First-principles data

Formula & Functional & Remark & Result \\
\hline
MoO$_2$ (100) [P4$_2$/mnm]/CuGaS$_2$ (103) [I-42d] & r2SCAN+rVV10 & this method failed a lab check: work of separation & work of separation 1.09 J/m² \\
Ga$_2$AsP (001) contacted by LaSi & DFT-r2SCAN & - & interface energy -0.45 J/m² \\